Computed values

Calculations on CH3O adsorbed on Ru(0001) already carrying 5.9 O adatoms per square nanometre (supercell area of 1.02 nm²) with rev-vdW-DF2 yield a shortest O-Ru distance (adsorbate O, surface Ru) of 2.13 angstrom, a C-H bond length of the adsorbed species of 1.10 angstrom and a C-O bond length of the adsorbed species of 1.44 angstrom.